Task: estimate the r²SCAN ΔSCF on r²SCAN+rVV10 geometries result for a surface Ir atom (bonded to 9 Ir, and to I and Ti of the adsorbate; 0.1 Å above the adsorbate-free surface's top heavy atom; one of 2 alike) beside reacted TiI4 (split into I2Ti (on Ir) and 2 × I (on Ir)) on uncovered (111) face of iridium (at a coverage of 0.98/nm²) (remark: its lab check passed, but had no case like this; other products may be lower).
Answer: binding energy of the Ir 4f7/2 photoemission line (zero at the Fermi level, calibrated using one measured line) 60.49 eV, Ir 4f7/2 chemical shift referenced to the substrate's own Ir 4f7/2 line -0.32 eV, initial-state part of BE(Ir 4f7/2) − BE(substrate Ir 4f7/2) -0.36 eV and ΔBE_final(Ir 4f7/2) vs. substrate peak 0.04 eV